DFT results

With DFT (r2SCAN), we obtain for interstitial C in Cu (Fm-3m) (most stable site, C next to 6 Cu) a nearest C–Cu separation of 1.91 Å and a distance between the C atom and the closest Cu site of the perfect lattice of 1.79 Å.